With r2SCAN+rVV10 + harmonic transition-state theory on rescaled rev-vdW-DF2 geometries and vibrations, we obtain for inward diffusion of F at the Ni-terminated δ-Ni2Si(100) surface (axes b < a < c, the most weakly bound atom of an adsorbed layer of 9.6 F atoms/nm² (5 per cell), with the others left on the surface, from its most stable site on the surface to that up to 2.15 Å deep) (remark: not checked against measurements; the layer reconstructs the surface, and other reconstructions may be lower; metastable, as a structure with another adatom moved lies lower; the saddle leads to a state with another adatom moved) a log10 of the rate constant in s⁻¹ (200 °C) of -17.8, a log10 of the rate constant in s⁻¹ (300 °C) of -12.4 and a log10 of the rate constant in s⁻¹ (400 °C) of -8.7.
With BEEF-vdW + harmonic transition-state theory on rescaled rev-vdW-DF2 geometries and vibrations, we obtain for inward migration of atomic phosphorus at the (111) surface of platinum (2.1 P/nm², most stable surface site → most stable subsurface site within the top 2.15 Å) (remark: not checked against measurements; the highest saddle may be that of a move along the surface) a log10 of the rate constant in s⁻¹ (200 °C) of -1.7, a log10 of the rate constant in s⁻¹ (300 °C) of 0.8 and a log10 of the rate constant in s⁻¹ (400 °C) of 2.6.
With transition-state theory on r2SCAN+rVV10, we obtain for the reaction Al-O + HBr → Al-Br + H-O of one molecule with one Al-O bond in amorphous Al3O3N (at one 1.84 Å bond picked as typical, with the attacked Al bonded to 4 O and 1 N, and the leaving O to 3 Al at angles of 95° and 122° to the bond) (remark: not checked against measurements; a learned potential made the glass; other bonds change too; may be several orders of magnitude too high; the search is unsure in glasses with a metal; the attacked bond doesn't fully break; no tunnelling or back reaction) a log10 of the rate constant in s⁻¹ (once the molecule is beside the bond, 25 °C) of 6.5 and a log10 of the rate per bond in s⁻¹ (in equilibrium with the gas at 1 bar, 25 °C) of -68.5.
With transition-state theory on r2SCAN+rVV10, we obtain for the reaction W-O + H2 → W-H + H-O of one molecule with one W-O bond in amorphous WO3 (at one 1.7 Å bond picked for a low product, with the attacked W bonded to 4 O, and the leaving O to 1 W) (remark: not checked against measurements; a learned potential made the glass; its cells are open ones, with large voids; may be several orders of magnitude too high; the search is unsure in glasses with a metal; reducing the cations instead may be far more favourable; the attacked bond doesn't fully break; no tunnelling or back reaction) a log10 of the rate constant in s⁻¹ (once the molecule is beside the bond, 25 °C) of -12.4 and a log10 of the rate per bond in s⁻¹ (in equilibrium with the gas at 1 bar, 25 °C) of -16.2.
Calculations on the reaction Si-O + CH3OH → Si-OCH3 + H-O of one molecule with one Si-O bond in organosilicate glass (SiCOH) with CH3/Si = 1 (Si22C22O33H66 model) (representative scissile bond of 1.63 Å, attacked Si center bearing 3 O and 1 C, departing O 2-fold coordinated by Si with a bond angle of 130°) with transition-state theory on r2SCAN+rVV10 (remark: not checked against measurements; the glass is a bond-switching model; may be several orders of magnitude too high; no tunnelling or back reaction) yield a log10 of the rate constant in s⁻¹ (once the molecule is beside the bond, 25 °C) of -18.4 and a log10 of the rate per bond in s⁻¹ (in equilibrium with the gas at 1 bar, 25 °C) of -19.5.
Calculations on migration of the S atom deeper into PtSi at its Si-terminated (011) surface (b < a < c setting, 1.3 S/nm², from the most stable surface site to the most stable site within 2.37 Å of the surface) with rev-vdW-DF2 + harmonic transition-state theory (remark: not checked against measurements; the saddle leads to a state with a displaced host atom) yield a log10 of the rate constant in s⁻¹ (200 °C) of -29.5, a log10 of the rate constant in s⁻¹ (300 °C) of -22.2 and a log10 of the rate constant in s⁻¹ (400 °C) of -17.2.
With rev-vdW-DF2 + harmonic transition-state theory, we obtain for migration of the F atom deeper into ZrSi2 at its Si-terminated (021) surface (axes c < a < b, 1.6 F atoms/nm², from its most stable site up to 2.58 Å deep to that 2.58 to 5.16 Å deep) (remark: not checked against measurements; the saddle leads to a state with a displaced host atom) a log10 of the rate constant in s⁻¹ (200 °C) of 4.0, a log10 of the rate constant in s⁻¹ (300 °C) of 5.5 and a log10 of the rate constant in s⁻¹ (400 °C) of 6.6.
Calculations on Si in-diffusion at γ-TiAl(110) with Al termination (indices of the four-atom cell, 1.5 Si atoms/nm², from its most stable site on the surface to that up to 2.15 Å deep) with r2SCAN+rVV10 + harmonic transition-state theory on rescaled rev-vdW-DF2 geometries and vibrations (remark: not checked against measurements; the slab may have a lower magnetic state; metastable, as a structure with a displaced host atom lies lower; a whole plane shifted sideways, so it may depend on the slab's size; a lower route may have been missed; rough, as the saddle is mainly a motion of other atoms; the saddle leads to a state with a displaced host atom) yield a log10 of the rate constant in s⁻¹ (200 °C) of -10.8, a log10 of the rate constant in s⁻¹ (300 °C) of -6.9 and a log10 of the rate constant in s⁻¹ (400 °C) of -4.1.
With RPBE + harmonic transition-state theory on rescaled rev-vdW-DF2 geometries and vibrations, we obtain for F in-diffusion at Ir(211) (stepped surface) (9.6 F/nm² adlayer (7/cell), weakest-bound atom, subsurface ≤ 2.15 Å deep → 2.15–4.3 Å deep, most stable site of each range, rest on the surface) (remark: not checked against measurements; metastable, as a structure with a displaced host atom lies over 1 eV lower; a lower minimum on the outer side makes the barrier from there higher; the saddle leads to a state with a displaced host atom) a log10 of the rate constant in s⁻¹ (200 °C) of 5.7, a log10 of the rate constant in s⁻¹ (300 °C) of 7.0 and a log10 of the rate constant in s⁻¹ (400 °C) of 8.0.
Calculations on C out-diffusion at Al-terminated Al3Ti(110) (1.4 C nm⁻², initial state: lowest-energy site 2.15–5 Å deep, final state: lowest-energy site ≤ 2.15 Å deep) with rev-vdW-DF2 + harmonic transition-state theory (remark: not checked against measurements; a whole plane shifted sideways, so it may depend on the slab's size) yield a log10 of the rate constant in s⁻¹ (200 °C) of -5.9, a log10 of the rate constant in s⁻¹ (300 °C) of -2.5 and a log10 of the rate constant in s⁻¹ (400 °C) of -0.2.
Calculations on the reaction Si-O + NH3 → Si-NH2 + H-O of one molecule with one Si-O bond in amorphous phase of La2Si2O7 (one typical bond, r(Si–O) = 1.71 Å, CN(attacked Si) = 4 O, CN(leaving O) = 2 Si + 1 La, θ at O = 88°, 127° relative to the bond) with transition-state theory on r2SCAN+rVV10 (remark: not checked against measurements; a learned potential made the glass; other bonds change too; may be several orders of magnitude too high; the search is unsure in glasses with a metal; the highest of 2 saddles; includes the molecule's move from another atom, where it may react more easily; rough, as the saddle's unstable mode wasn't resolved; a higher saddle may lie on the way; no tunnelling or back reaction) yield a log10 of the rate constant in s⁻¹ (once the molecule is beside the bond, 25 °C) of -11.1.
Calculations on N in-diffusion at Mo(321) (stepped surface) (10.8 N/nm² (6/cell), weakest-bound adatom, surface → subsurface (≤ 2.15 Å deep), most stable site of each, rest on the surface) with RPBE + harmonic transition-state theory on rescaled rev-vdW-DF2 geometries and vibrations (remark: not checked against measurements; a whole plane shifted sideways, so it may depend on the slab's size) yield a log10 of the rate constant in s⁻¹ (200 °C) of -8.2, a log10 of the rate constant in s⁻¹ (300 °C) of -4.5 and a log10 of the rate constant in s⁻¹ (400 °C) of -1.9.
With RPBE + harmonic transition-state theory on rescaled rev-vdW-DF2 geometries and vibrations, we obtain for inward diffusion of F at the Mo/Si-terminated tetragonal MoSi2(110) surface (1.9 F atoms/nm², from its most stable site on the surface to that 2.15 to 4.3 Å deep) (remark: not checked against measurements; rough, as the saddle is mainly a motion of other atoms; the saddle leads to a state with a displaced host atom) a log10 of the rate constant in s⁻¹ (200 °C) of -50.1, a log10 of the rate constant in s⁻¹ (300 °C) of -39.3 and a log10 of the rate constant in s⁻¹ (400 °C) of -31.8.
Calculations on inward migration of atomic oxygen at the (0001) surface of titanium (1.9 O/nm², most stable surface site → most stable subsurface site within the top 2.15 Å) with r2SCAN+rVV10 + harmonic transition-state theory on rescaled rev-vdW-DF2 geometries and vibrations (remark: the same calculation in rev-vdW-DF2 missed its lab check; magnetic, but relaxed without spin) yield a log10 of the rate constant in s⁻¹ (200 °C) of -5.3, a log10 of the rate constant in s⁻¹ (300 °C) of -2.1 and a log10 of the rate constant in s⁻¹ (400 °C) of 0.2.
Calculations on outward diffusion of H at the Ru(10-11) surface (1.5 H atoms/nm², from its most stable site 2.15 to 4.3 Å deep to that up to 2.15 Å deep, no tunneling) with r2SCAN+rVV10 + harmonic transition-state theory on rescaled rev-vdW-DF2 geometries and vibrations (remark: the same calculation in rev-vdW-DF2 missed its lab check) yield a log10 of the rate constant in s⁻¹ (200 °C) of 6.8, a log10 of the rate constant in s⁻¹ (300 °C) of 7.9 and a log10 of the rate constant in s⁻¹ (400 °C) of 8.7.
With r2SCAN+rVV10 + harmonic transition-state theory on rescaled rev-vdW-DF2 geometries and vibrations, we obtain for outward migration of boron at the Si/Ti-terminated (0001) surface of Ti5Si3 (2.1 B nm⁻², initial state: lowest-energy site 2.15–4.3 Å deep, final state: lowest-energy site ≤ 2.15 Å deep) (remark: not checked against measurements; the slab may have a lower magnetic state) a log10 of the rate constant in s⁻¹ (200 °C) of -22.0, a log10 of the rate constant in s⁻¹ (300 °C) of -15.9 and a log10 of the rate constant in s⁻¹ (400 °C) of -11.5.